Relaxed structures from a DFT study of interstitial H in amorphous In-W-Zn oxide (In:W:Zn = 3:1:2)

They can include metastable forms and reference structures, such as a clean host or a free molecule. Learned potentials proposed many of the starting structures, and made any amorphous part.

A periodic cell (In30O95W10Zn20), relaxed in r2SCAN:
155
Lattice="12.6122 0 0 0 12.6122 0 0 0 12.6122" pbc="T T T"
Zn 8.458 2.158 0.023
Zn 12.232 6.2 0.046
O 9.998 11.832 0.141
O 0.12 0.003 0.231
O 1.078 7.501 0.348
O 8.88 8.91 0.287
O 6.074 10.905 0.383
Zn 4.299 10.027 0.572
O 7.613 3.752 0.683
O 10.387 6.819 0.729
O 1.039 10.275 0.843
In 8.215 10.895 0.797
O 2.372 4.41 0.903
Zn 2.682 6.42 0.93
In 11.587 10.664 0.999
W 1.912 12.387 0.996
Zn 5.964 0.406 1.078
In 8.856 5.428 1.099
In 11.015 1.007 1.177
O 2.217 1.499 1.228
O 5.132 2.242 1.185
O 3.464 11.465 1.574
O 6.744 6.047 1.652
O 4.003 8.615 1.897
O 9.093 1.574 1.992
O 12.369 5.606 2.023
O 12.004 2.608 2.077
Zn 9.734 8.29 2.058
Zn 0.813 8.588 2.117
Zn 3.459 2.545 2.313
In 6.169 3.882 2.284
O 7.341 12.344 2.343
O 11.464 9.132 2.481
O 10.004 4.414 2.626
O 11.205 12.082 2.608
O 8.739 10.053 2.778
O 1.399 12.124 2.826
W 11.913 4.189 2.919
O 2.174 6.892 2.854
O 8.733 6.879 2.983
O 6.622 8.661 3.071
O 4.284 4.095 3.151
O 6.758 2.152 3.435
O 5.044 6.69 3.519
W 6.977 6.975 3.513
W 3.66 7.969 3.534
W 8.298 1.22 3.591
O 1.111 3.982 3.58
In 6.714 10.734 3.618
O 1.927 9.279 3.693
In 3.107 11.178 3.754
O 5.01 11.908 3.853
O 3.214 1.455 3.99
O 6.986 4.966 4.053
In 10.288 10.238 4.14
Zn 8.877 4.42 4.246
In 12.502 12.526 4.182
O 9.13 12.326 4.434
O 9.292 2.451 4.545
In 1.432 5.806 4.65
O 4.237 9.295 4.581
O 11.551 4.631 4.749
In 1.786 2.478 5.037
In 5.02 1.026 5.058
O 12.439 1.714 5.098
In 4.508 4.729 5.078
O 12 10.767 5.077
O 3.266 6.731 5.19
O 9.869 8.37 5.235
O 7.159 0.654 5.303
O 7.18 7.245 5.351
O 0.168 7.29 5.367
In 0.849 9.407 5.532
O 1.936 11.616 5.552
Zn 10.921 2.906 5.697
In 10.84 6.604 5.725
O 6.933 10.556 5.673
O 9.28 5.285 5.931
O 4.991 2.86 5.974
O 2.218 4.286 5.995
In 8.163 8.925 6.288
O 9.402 10.712 6.388
W 8.374 12.212 6.381
In 7.421 5.463 6.803
O 4.27 12.464 6.758
O 5.276 5.494 6.864
O 2.22 1.602 6.985
O 2.036 8.524 7.049
O 9.598 0.643 7.054
In 3.779 7.223 7.217
W 2.286 12.384 7.238
In 5.466 10.802 7.434
O 10.889 2.789 7.542
O 5.132 8.773 7.487
O 12.36 9.229 7.523
O 0.425 12.292 7.667
Zn 11.565 1.028 7.839
O 7.499 3.613 7.809
O 11.674 6.629 7.799
O 7.172 12.185 7.788
In 5.492 3.239 7.924
O 1.858 6.257 7.864
In 1.718 4.162 8.058
W 0.616 7.667 8.058
O 2.838 10.853 8.094
O 7.577 9.405 8.199
Zn 9.156 2.786 8.466
O 7.681 6.381 8.641
Zn 12.223 10.741 8.736
O 3.623 3.75 8.805
In 6.353 7.888 8.999
O 0.059 4.142 9.202
O 2.525 0.439 9.286
Zn 11.204 5.454 9.268
O 4.368 6.911 9.293
Zn 8.917 10.168 9.307
O 10.499 11.156 9.372
O 8.639 1.377 9.729
O 5.48 1.934 9.661
O 5.316 11.257 9.7
O 11.66 1.028 9.84
Zn 3.483 1.978 9.767
O 0.854 7.981 9.774
In 6.848 0.333 9.902
O 9.83 4.2 9.881
Zn 4.192 5.171 10.145
Zn 8.173 5.225 10.121
In 3.238 11.141 10.137
O 9.173 8.412 10.185
O 0.911 10.825 10.269
In 9.909 0.039 10.699
In 0.82 0.295 10.668
In 11.547 3.031 10.661
O 2.268 5.171 10.78
O 8.001 11.296 10.776
O 6.011 4.755 10.922
O 11.116 6.647 10.898
Zn 3.988 7.877 10.927
O 6.052 8.346 11.044
Zn 6.369 10.254 11.117
O 1.022 2.293 11.204
O 3.489 2.897 11.502
O 3.244 9.516 11.513
In 1.023 9.165 11.625
W 9.998 7.925 11.653
In 5.628 2.854 11.776
O 8.349 6.341 11.779
W 1.848 3.862 11.898
O 11.38 9.158 11.925
O 2.635 12.268 11.892
O 6.881 1.137 12.026
O 10.288 1.94 12.059
O 12.609 4.362 12.086
In 6.259 6.522 12.245
O 4.186 6.567 12.346

A periodic cell (HIn30O95W10Zn20, charge -1), relaxed in r2SCAN:
156
Lattice="12.6122 0 0 0 12.6122 0 0 0 12.6122" pbc="T T T"
Zn 8.404 2.129 0.09
Zn 12.196 6.245 0.114
O 10.006 11.908 0.165
O 0.086 0.085 0.352
O 1.077 7.534 0.424
O 5.981 10.92 0.355
O 7.387 3.776 0.539
Zn 4.207 10.066 0.575
In 8.192 10.755 0.561
O 10.273 6.84 0.653
In 8.805 5.383 0.79
Zn 2.671 6.434 0.874
O 0.941 10.342 0.929
Zn 5.849 0.24 1.05
O 2.396 4.397 1.044
W 1.844 12.433 1.081
In 11.439 10.621 1.165
In 10.928 1.017 1.295
O 2.213 1.532 1.348
O 5.089 2.143 1.273
O 7.165 6.628 1.402
O 10.09 4.067 1.727
O 3.404 11.455 1.66
O 3.919 8.551 1.784
O 8.812 1.264 1.91
Zn 10.122 8.156 1.976
O 12.316 5.596 2.099
O 9.405 9.985 2.109
Zn 0.948 8.622 2.162
In 6.209 3.679 2.33
O 12.035 2.415 2.379
Zn 3.48 2.577 2.423
O 7.177 11.992 2.543
O 11.719 9.029 2.714
W 11.591 4.144 2.784
O 2.319 6.801 2.829
O 11.161 12.093 2.782
O 1.372 12.158 2.929
O 7.114 8.807 3.139
O 4.427 4.145 3.268
O 7.508 4.968 3.326
O 5.324 6.816 3.31
W 7.371 7.029 3.34
O 9.22 6.971 3.283
W 3.854 7.847 3.445
W 8.074 0.833 3.54
O 6.685 1.978 3.491
O 1.997 9.19 3.831
In 2.976 11.072 3.817
O 0.605 4.063 3.978
In 10.219 10.252 4.037
In 6.282 10.586 3.952
O 4.767 11.979 4.061
O 3.185 1.745 4.178
O 9.257 2.072 4.34
O 10.604 4.616 4.295
O 4.508 9.29 4.347
In 12.519 12.408 4.35
Zn 8.729 4.011 4.494
In 1.463 5.857 4.564
O 8.967 11.97 4.58
In 1.558 2.535 5.112
O 3.402 6.71 5.101
In 10.512 6.753 5.149
O 12.551 7.154 5.123
O 7.277 6.981 5.155
O 11.883 10.669 5.221
O 6.994 0.431 5.273
In 4.881 1.048 5.294
In 4.429 4.56 5.277
O 12.354 1.528 5.403
O 9.688 8.667 5.352
In 0.606 9.159 5.504
O 1.849 11.779 5.606
Zn 10.543 2.109 5.734
H 7.666 3.902 5.746
O 6.916 10.442 5.909
O 2.354 4.335 5.951
O 5.213 2.838 6.234
W 8.244 12.159 6.523
O 9.704 5.659 6.65
In 8.137 8.854 6.744
In 7.592 5.495 6.769
O 9.378 0.837 6.88
O 5.327 5.484 6.942
O 1.911 8.359 6.914
O 4.19 12.472 6.947
O 2.185 1.693 7.047
O 9.207 10.749 7.086
In 3.756 7.2 7.182
W 2.196 12.438 7.314
O 10.673 2.955 7.396
O 4.961 8.839 7.465
In 5.433 10.847 7.652
O 12.348 9.129 7.764
O 0.371 12.459 7.814
O 7.718 7.167 7.949
O 7.013 12.426 7.864
In 1.884 4.159 8.04
Zn 10.893 4.826 8.043
O 2.023 6.229 7.998
Zn 12.132 1.726 8.064
In 5.599 3.477 8.162
O 12.025 6.406 8.165
O 2.641 10.873 8.157
W 0.693 7.62 8.283
O 7.589 4.062 8.431
Zn 9.141 2.654 8.575
O 7.199 9.759 8.605
Zn 12.131 10.816 8.743
O 0.172 3.478 8.814
O 3.686 3.793 8.944
In 6.166 7.96 8.991
O 4.33 6.929 9.323
O 2.469 0.509 9.388
Zn 8.876 10.278 9.43
O 10.498 11.224 9.576
O 8.566 1.386 9.841
Zn 3.521 1.991 9.822
O 5.509 2.017 9.765
O 10.008 4.16 9.759
O 9.578 8.449 9.777
O 5.163 11.386 9.818
O 11.627 1.21 9.938
In 6.774 0.354 10.035
Zn 8.235 4.984 10.035
O 1.167 8.021 9.951
In 3.089 11.177 10.203
Zn 4.088 5.256 10.323
O 0.824 10.897 10.35
In 9.95 0.159 10.799
In 0.732 0.343 10.757
In 11.568 3.217 10.784
O 2.15 5.084 10.841
O 5.949 4.787 10.908
Zn 3.841 7.916 10.934
O 7.935 11.346 10.946
O 11.233 6.674 10.999
O 5.918 8.385 11.047
Zn 6.277 10.266 11.052
O 0.997 2.297 11.381
O 8.367 6.28 11.422
W 10.006 7.941 11.415
O 3.493 2.887 11.607
O 3.154 9.554 11.563
In 0.906 9.228 11.716
In 5.632 2.902 11.861
W 1.865 3.807 12.043
O 11.315 9.181 12.02
O 2.578 12.305 11.994
O 6.809 1.122 12.114
In 6.28 6.601 12.113
O 10.253 2.032 12.165
O 0.003 4.368 12.233
O 4.16 6.492 12.256
O 8.645 8.835 12.374

A periodic cell (HIn30O95W10Zn20, charge -1), relaxed in HSE06:
156
Lattice="12.6122 0 0 0 12.6122 0 0 0 12.6122" pbc="T T T"
Zn 8.415 2.141 0.121
Zn 12.2 6.248 0.1
O 10.021 11.903 0.151
O 0.107 0.089 0.382
O 1.079 7.545 0.416
O 5.999 10.905 0.376
O 7.391 3.782 0.547
In 8.209 10.742 0.531
O 10.274 6.826 0.65
Zn 4.21 10.042 0.587
In 8.785 5.398 0.837
Zn 2.688 6.461 0.862
O 0.927 10.345 0.917
O 2.388 4.421 0.978
Zn 5.893 0.245 1.055
W 1.854 12.401 1.1
In 11.434 10.626 1.162
In 10.943 1.012 1.293
O 5.11 2.154 1.274
O 2.254 1.471 1.4
O 7.143 6.658 1.389
O 10.099 4.084 1.729
O 3.387 11.405 1.68
O 3.874 8.51 1.78
O 8.833 1.241 1.928
Zn 10.075 8.188 1.935
O 12.342 5.554 2.074
Zn 0.927 8.632 2.148
O 9.379 10.024 2.116
In 6.207 3.696 2.329
O 12.022 2.429 2.371
Zn 3.524 2.528 2.464
O 7.145 12.03 2.579
O 11.689 9.041 2.678
W 11.591 4.146 2.782
O 2.325 6.76 2.842
O 11.171 12.093 2.772
O 1.38 12.115 2.948
O 7.082 8.819 3.151
O 4.442 4.131 3.294
O 7.538 4.985 3.253
O 5.306 6.818 3.295
O 9.193 7.01 3.267
W 7.352 7.053 3.321
W 3.836 7.824 3.443
W 8.078 0.852 3.548
O 6.73 2.017 3.483
O 1.982 9.162 3.823
In 2.969 11.032 3.829
O 0.58 4.062 4.013
In 10.204 10.266 4.027
In 6.262 10.605 3.958
O 4.733 11.966 4.1
O 3.184 1.771 4.232
O 10.598 4.653 4.272
O 4.49 9.277 4.311
In 12.522 12.384 4.337
O 9.257 2.082 4.354
Zn 8.722 4.025 4.455
In 1.452 5.848 4.573
O 8.963 11.997 4.585
In 1.543 2.539 5.144
O 3.379 6.722 5.106
In 10.49 6.766 5.132
O 7.248 6.939 5.107
O 12.53 7.147 5.095
O 11.887 10.642 5.185
O 6.976 0.445 5.263
In 4.844 1.017 5.345
In 4.41 4.514 5.3
O 9.669 8.678 5.335
O 12.362 1.499 5.37
In 0.594 9.133 5.476
O 1.852 11.723 5.635
Zn 10.562 2.096 5.744
H 7.637 3.946 5.716
O 6.91 10.463 5.903
O 2.338 4.334 5.981
O 5.221 2.812 6.245
W 8.215 12.188 6.515
O 9.692 5.677 6.635
In 8.151 8.908 6.738
In 7.582 5.508 6.757
O 9.309 0.885 6.881
O 5.318 5.474 6.918
O 1.872 8.368 6.91
O 2.194 1.629 7.028
O 4.179 12.439 6.976
O 9.202 10.799 7.055
In 3.759 7.217 7.169
W 2.178 12.402 7.321
O 10.72 2.945 7.407
O 4.936 8.861 7.477
In 5.433 10.852 7.669
O 12.315 9.114 7.796
O 0.372 12.447 7.826
O 7.692 7.213 7.875
O 6.996 12.433 7.859
Zn 10.855 4.843 8.029
O 2.047 6.272 8.003
Zn 12.173 1.731 8.102
In 1.894 4.232 8.09
O 12.063 6.384 8.146
In 5.62 3.462 8.151
O 2.631 10.864 8.189
W 0.683 7.635 8.284
O 7.591 4.073 8.42
Zn 9.153 2.645 8.563
O 7.202 9.777 8.585
Zn 12.127 10.816 8.778
O 0.243 3.443 8.859
O 3.712 3.785 8.913
In 6.175 7.983 8.966
O 4.369 6.926 9.302
O 2.467 0.504 9.406
Zn 8.865 10.282 9.459
O 10.482 11.237 9.58
O 8.583 1.364 9.832
Zn 3.542 1.989 9.799
O 5.531 2.016 9.762
O 10.013 4.144 9.755
O 9.535 8.443 9.816
O 5.164 11.397 9.83
O 1.149 8.031 9.946
In 6.789 0.359 10.041
O 11.659 1.209 9.976
Zn 8.233 4.945 10.07
In 3.092 11.186 10.215
Zn 4.132 5.251 10.302
O 0.821 10.911 10.379
In 9.97 0.17 10.802
In 0.761 0.351 10.791
In 11.572 3.214 10.782
O 2.173 5.072 10.771
O 5.979 4.774 10.921
Zn 3.863 7.913 10.911
O 11.216 6.68 10.984
O 5.947 8.379 11.02
O 7.919 11.34 10.961
Zn 6.25 10.274 11.067
O 1.019 2.287 11.447
O 8.371 6.267 11.443
W 10.003 7.924 11.43
O 3.169 9.55 11.546
O 3.51 2.906 11.585
In 0.907 9.233 11.714
In 5.636 2.898 11.865
W 1.88 3.826 11.994
O 11.31 9.163 12.021
O 2.588 12.284 12.023
O 6.82 1.137 12.112
In 6.292 6.605 12.096
O 10.26 2.026 12.174
O 0.025 4.395 12.157
O 4.181 6.495 12.231
O 8.666 8.814 12.42

A periodic cell (HIn30O95W10Zn20, charge +1), relaxed in r2SCAN:
156
Lattice="12.6122 0 0 0 12.6122 0 0 0 12.6122" pbc="T T T"
Zn 12.182 6.236 0.049
Zn 8.395 2.118 0.147
O 9.967 11.83 0.22
O 1.031 7.518 0.348
O 0.065 12.596 0.268
O 8.846 8.928 0.362
O 6.043 10.909 0.419
Zn 4.244 10.043 0.592
O 7.573 3.755 0.719
O 10.325 6.869 0.796
Zn 2.649 6.473 0.939
O 1.057 10.278 0.866
In 8.179 10.882 0.863
O 2.327 4.438 0.961
In 11.596 10.659 1.026
W 1.887 12.419 0.995
Zn 5.886 0.333 1.121
In 8.811 5.457 1.115
O 2.164 1.54 1.23
O 5.121 2.199 1.236
In 10.976 0.96 1.274
O 3.474 11.556 1.565
O 6.734 6.071 1.697
O 11.936 2.638 2.025
O 12.298 5.636 2.036
O 3.973 8.684 1.954
O 9.058 1.543 2.058
Zn 9.704 8.3 2.117
Zn 0.831 8.597 2.148
Zn 3.474 2.526 2.313
In 6.159 3.892 2.307
O 7.304 12.338 2.431
O 11.464 9.14 2.516
O 9.92 4.409 2.632
O 11.205 12.028 2.717
O 2.159 6.987 2.821
O 8.703 10.061 2.844
O 1.374 12.15 2.82
W 11.827 4.202 2.897
O 4.273 4.107 3.141
O 8.729 6.882 3.087
O 6.597 8.665 3.08
O 6.727 2.168 3.495
O 1.038 3.973 3.534
W 8.231 1.189 3.644
O 5.014 6.711 3.621
W 6.963 6.997 3.56
W 3.676 8.045 3.612
In 6.672 10.715 3.699
O 1.931 9.36 3.785
In 3.083 11.245 3.767
O 4.993 11.931 3.913
O 3.235 1.451 3.983
O 6.937 4.976 4.129
In 10.318 10.299 4.104
Zn 8.835 4.407 4.293
In 12.561 12.444 4.29
In 1.461 5.821 4.495
O 9.124 12.319 4.544
O 9.24 2.44 4.58
O 4.296 9.384 4.605
O 11.482 4.59 4.729
In 1.749 2.473 4.915
In 5.008 1.042 5.112
O 12.417 1.698 5.066
In 4.583 4.694 5.069
O 3.129 6.938 5.204
O 0.102 7.242 5.176
O 11.993 10.71 5.205
O 9.878 8.472 5.278
O 7.13 0.649 5.352
O 7.185 7.304 5.391
O 1.895 11.901 5.522
Zn 10.891 2.818 5.601
In 10.792 6.641 5.628
In 0.759 9.24 5.557
O 6.964 10.593 5.744
O 2.406 4.315 5.753
O 9.272 5.31 5.969
O 4.997 2.857 6.057
In 8.194 8.969 6.362
W 8.398 12.273 6.467
O 9.389 10.789 6.645
In 7.384 5.501 6.801
O 5.239 5.576 6.834
O 4.21 12.532 6.851
O 2.092 1.796 7.023
O 9.587 0.798 7.115
In 3.73 7.234 7.24
O 1.923 8.461 7.153
W 2.24 12.492 7.258
O 10.908 2.924 7.487
In 5.507 10.828 7.485
O 5.043 8.823 7.557
O 12.235 9.053 7.644
O 7.529 3.608 7.724
O 11.681 6.421 7.706
O 0.362 12.364 7.695
In 2.019 3.953 7.758
O 7.15 12.274 7.836
Zn 11.51 1.075 7.9
O 1.819 6.117 7.868
In 5.574 3.169 8.001
W 0.557 7.521 8.142
O 2.659 10.922 8.057
O 7.514 9.453 8.25
Zn 11.201 4.66 8.286
Zn 9.055 2.706 8.5
O 7.729 6.437 8.62
Zn 12.188 10.711 8.699
O 3.724 3.719 8.855
In 6.319 7.887 9.011
O 0.346 4.012 9.08
O 2.47 0.497 9.297
O 4.328 6.912 9.305
Zn 8.912 10.187 9.342
O 10.5 11.193 9.423
O 5.487 1.903 9.737
H 0.737 4.684 9.673
O 5.261 11.254 9.721
O 8.605 1.369 9.801
Zn 3.51 1.956 9.826
O 9.976 4.161 9.753
O 11.59 1.14 9.873
O 0.824 7.828 9.852
In 6.824 0.3 9.993
Zn 8.717 5.598 10.04
In 3.173 11.154 10.116
Zn 4.11 5.198 10.191
O 9.119 8.444 10.236
O 0.876 10.827 10.254
In 0.742 0.307 10.665
In 9.885 0.042 10.774
O 2.203 5.067 10.801
O 7.976 11.283 10.82
In 11.453 3.069 10.877
Zn 3.976 7.912 10.935
O 11.013 6.667 10.996
O 5.785 4.722 11.062
O 6.03 8.328 11.055
Zn 6.345 10.228 11.156
O 0.889 2.272 11.348
O 3.212 9.55 11.507
O 3.418 2.806 11.583
In 1.003 9.171 11.634
W 9.99 7.984 11.7
O 8.314 6.337 11.791
In 5.614 2.83 11.851
O 11.371 9.219 11.939
O 2.564 12.298 11.875
W 1.846 3.787 11.991
O 6.85 1.098 12.099
O 12.582 4.408 12.079
O 10.217 1.911 12.154
In 6.211 6.469 12.244
O 4.136 6.641 12.38

A periodic cell (HIn30O95W10Zn20, charge +1), relaxed in HSE06:
156
Lattice="12.6122 0 0 0 12.6122 0 0 0 12.6122" pbc="T T T"
Zn 12.166 6.244 0.033
Zn 8.386 2.142 0.155
O 9.951 11.814 0.238
O 1.014 7.532 0.333
O 0.063 12.599 0.299
O 8.858 8.951 0.424
O 6.077 10.901 0.417
Zn 4.261 10.038 0.585
O 7.594 3.781 0.746
O 10.323 6.882 0.796
O 2.296 4.454 0.915
Zn 2.646 6.498 0.912
O 1.037 10.284 0.865
In 8.192 10.875 0.963
W 1.882 12.399 1.002
Zn 5.921 0.339 1.099
In 8.788 5.496 1.133
In 11.587 10.664 1.054
O 5.135 2.201 1.215
In 10.966 0.953 1.293
O 2.18 1.499 1.255
O 3.455 11.531 1.561
O 6.698 6.092 1.685
O 3.953 8.68 1.948
O 11.892 2.651 2.046
O 12.275 5.616 2.031
O 9.042 1.52 2.067
Zn 0.824 8.597 2.14
Zn 9.724 8.297 2.16
Zn 3.516 2.49 2.326
In 6.166 3.898 2.288
O 7.282 12.323 2.443
O 11.465 9.154 2.536
O 9.9 4.436 2.63
O 11.209 12.032 2.729
O 2.161 6.989 2.81
O 1.383 12.131 2.832
W 11.786 4.209 2.906
O 8.704 10.064 2.926
O 4.294 4.105 3.128
O 8.69 6.881 3.062
O 6.583 8.674 3.071
O 6.719 2.167 3.482
W 6.934 7.008 3.543
O 0.989 3.99 3.572
O 4.996 6.726 3.618
W 3.666 8.051 3.604
W 8.222 1.212 3.65
In 6.638 10.72 3.716
O 1.932 9.353 3.788
In 3.074 11.227 3.766
O 4.965 11.93 3.931
O 3.238 1.485 4.009
O 6.919 4.988 4.097
In 10.322 10.28 4.169
Zn 8.823 4.439 4.309
In 12.571 12.424 4.286
In 1.494 5.821 4.478
O 9.103 12.361 4.52
O 9.212 2.458 4.577
O 4.298 9.389 4.574
O 11.418 4.566 4.73
In 1.733 2.482 4.909
In 4.979 1.017 5.143
O 12.428 1.674 5.053
In 4.648 4.645 5.052
O 3.097 7.002 5.197
O 0.102 7.198 5.172
O 12.041 10.679 5.189
O 9.89 8.426 5.287
O 7.118 0.655 5.353
O 7.171 7.312 5.355
In 0.765 9.179 5.543
O 1.919 11.922 5.534
Zn 10.888 2.775 5.607
O 2.456 4.315 5.718
In 10.803 6.615 5.674
O 6.943 10.599 5.746
O 9.234 5.347 5.983
O 5.045 2.839 6.063
In 8.185 8.963 6.309
W 8.372 12.256 6.432
O 9.393 10.78 6.496
O 5.249 5.615 6.773
In 7.377 5.521 6.851
O 4.218 12.537 6.873
O 2.123 1.791 7.01
O 9.568 0.743 7.092
In 3.754 7.262 7.217
O 1.92 8.466 7.161
W 2.213 12.502 7.262
O 10.874 2.887 7.496
In 5.472 10.851 7.489
O 5.059 8.847 7.571
In 2.093 3.978 7.715
O 11.726 6.383 7.719
O 12.235 9.013 7.662
O 0.368 12.374 7.693
O 7.52 3.627 7.752
O 7.16 12.235 7.824
O 1.855 6.13 7.856
Zn 11.453 1.036 7.955
In 5.6 3.108 8.002
O 2.668 10.95 8.061
W 0.579 7.506 8.151
O 7.58 9.399 8.205
Zn 11.268 4.601 8.306
Zn 9.051 2.741 8.535
O 7.731 6.432 8.665
Zn 12.2 10.684 8.714
O 3.769 3.716 8.83
O 0.431 3.959 9.01
In 6.344 7.907 9.01
O 2.449 0.504 9.308
O 4.359 6.919 9.275
Zn 8.928 10.193 9.305
O 10.504 11.222 9.383
H 0.801 4.618 9.625
O 5.483 1.877 9.73
O 5.259 11.262 9.724
O 8.619 1.36 9.793
Zn 3.502 1.962 9.806
O 10.021 4.164 9.779
O 0.841 7.82 9.85
O 11.586 1.123 9.919
In 6.838 0.303 9.977
Zn 8.808 5.659 10.074
In 3.176 11.172 10.115
Zn 4.131 5.208 10.162
O 9.076 8.502 10.318
O 0.871 10.835 10.265
In 0.746 0.312 10.685
In 9.866 0.016 10.785
O 2.206 5.053 10.761
O 7.986 11.304 10.757
In 11.431 3.04 10.923
Zn 3.99 7.932 10.901
O 10.946 6.704 10.984
O 6.035 8.339 11.04
O 5.759 4.708 11.101
Zn 6.385 10.239 11.16
O 0.867 2.276 11.381
O 3.208 9.562 11.487
O 3.39 2.802 11.57
In 1.006 9.189 11.638
W 9.975 8.019 11.742
In 5.58 2.816 11.839
O 8.295 6.363 11.82
O 2.545 12.29 11.885
W 1.834 3.8 11.957
O 12.577 4.43 12.023
O 11.363 9.229 11.958
O 6.85 1.124 12.076
O 10.205 1.889 12.177
In 6.197 6.471 12.235
O 4.132 6.669 12.352

A periodic cell (HIn30O95W10Zn20, charge +1), relaxed in r2SCAN:
156
Lattice="12.6122 0 0 0 12.6122 0 0 0 12.6122" pbc="T T T"
Zn 8.379 2.116 0.092
O 9.977 11.849 0.234
O 1.039 7.51 0.339
O 0.07 12.571 0.279
O 8.799 8.904 0.43
O 6.021 10.843 0.421
Zn 4.249 9.968 0.597
O 7.628 3.743 0.805
O 2.381 4.41 0.779
O 10.386 6.895 0.815
In 8.161 10.908 0.823
O 1.045 10.249 0.853
Zn 2.625 6.433 0.972
W 1.892 12.368 1.006
In 8.879 5.438 1.13
In 11.601 10.689 1.066
Zn 5.819 0.344 1.162
In 10.995 1.016 1.249
O 5.05 2.238 1.214
O 2.184 1.471 1.258
O 3.463 11.478 1.559
O 12.48 5.409 1.692
O 6.726 6.062 1.716
O 9.057 1.556 2.048
O 3.971 8.628 1.995
O 12.032 2.563 2.135
Zn 0.817 8.601 2.144
Zn 9.724 8.312 2.192
Zn 3.397 2.6 2.295
In 6.139 3.864 2.335
O 7.293 12.31 2.365
O 10.107 4.428 2.625
O 11.47 9.169 2.552
O 11.194 12.085 2.719
W 12.027 4.221 2.847
O 1.374 12.073 2.838
O 2.115 6.921 2.923
O 8.72 10.075 2.854
O 8.757 6.836 3.056
O 6.613 8.638 3.087
O 4.253 4.12 3.172
O 6.594 2.04 3.408
W 6.969 6.956 3.524
W 8.183 1.178 3.591
O 1.179 3.99 3.554
W 3.623 7.994 3.633
O 5.022 6.698 3.662
In 6.692 10.691 3.664
O 1.907 9.3 3.782
In 3.091 11.176 3.758
O 4.996 11.88 3.815
O 3.184 1.403 3.926
Zn 8.943 4.506 4.146
O 7.001 4.96 4.105
In 10.298 10.373 4.153
In 12.565 12.507 4.254
O 9.014 2.521 4.545
O 11.822 5.199 4.509
O 9.071 12.37 4.516
In 1.336 5.879 4.735
O 4.23 9.324 4.657
In 4.992 1.036 4.97
O 12.582 1.785 5.001
In 1.933 2.57 5.007
In 4.502 4.824 5.095
O 11.971 10.818 5.223
O 7.068 0.649 5.346
O 3.206 6.823 5.296
O 9.874 8.479 5.257
O 7.252 7.264 5.372
O 0.212 7.44 5.644
O 1.92 11.65 5.579
H 11.945 2.215 5.69
In 10.84 6.704 5.651
In 0.853 9.475 5.657
O 6.92 10.586 5.726
O 4.936 2.871 5.885
O 9.391 5.168 5.947
O 2.322 4.366 5.957
In 8.186 9.001 6.325
Zn 9.357 2.878 6.428
W 8.273 12.291 6.481
O 9.38 10.869 6.568
In 7.494 5.533 6.75
O 4.288 12.512 6.729
O 11.215 2.846 6.854
O 5.406 5.4 6.909
O 2.279 1.646 6.957
O 9.275 0.973 7.128
In 3.655 7.361 7.312
O 1.919 8.619 7.287
W 2.344 12.436 7.25
O 7.697 3.467 7.519
O 5.167 8.75 7.515
In 5.398 10.793 7.474
O 12.153 9.145 7.68
O 0.479 12.383 7.716
In 5.598 3.208 7.774
O 11.645 6.345 7.765
O 1.806 6.252 7.888
O 7.085 12.166 7.888
Zn 12.091 1.541 8.002
In 1.936 4.174 8.039
Zn 11.372 4.427 8.009
W 0.442 7.592 8.095
O 2.961 10.893 8.069
O 7.601 9.367 8.246
O 7.856 6.345 8.629
O 3.796 3.693 8.735
Zn 12.166 10.823 8.695
O 0.246 3.375 8.841
In 6.416 7.801 9.004
Zn 8.67 2.873 9.067
O 2.531 0.451 9.29
O 4.387 6.892 9.284
Zn 8.903 10.163 9.367
O 10.486 11.133 9.492
Zn 3.627 1.924 9.64
O 5.609 1.946 9.582
O 10.068 4.113 9.561
O 0.657 7.849 9.832
O 5.283 11.205 9.781
O 11.624 1.067 9.871
In 6.756 0.216 10.043
O 8.527 1.314 9.998
Zn 9.108 5.815 10.034
Zn 4.243 5.132 10.07
O 0.906 10.822 10.236
In 3.197 11.108 10.154
O 9.01 8.453 10.348
O 2.305 5 10.538
In 0.81 0.297 10.683
In 9.934 0.013 10.793
In 11.547 3.053 10.76
O 10.839 6.628 10.947
O 7.976 11.241 10.898
Zn 4.005 7.833 10.954
O 6.055 8.249 11.036
O 5.815 4.677 11.075
Zn 6.354 10.14 11.18
O 0.889 2.233 11.438
O 3.412 2.727 11.428
O 3.214 9.477 11.511
In 0.998 9.158 11.606
In 5.541 2.794 11.832
W 1.879 3.801 11.798
O 0.054 4.487 11.809
O 8.334 6.295 11.837
W 9.945 8.023 11.785
O 2.581 12.26 11.888
O 11.345 9.214 11.959
O 6.773 1.084 12.124
O 10.245 1.979 12.127
In 6.237 6.413 12.254
O 4.16 6.633 12.449
Zn 12.195 6.257 12.484
